Simulation summary

When La<sub>2</sub>HfO<sub>5</sub> [#62] is calculated with r2SCAN, the average LO phonon energy is 63 meV.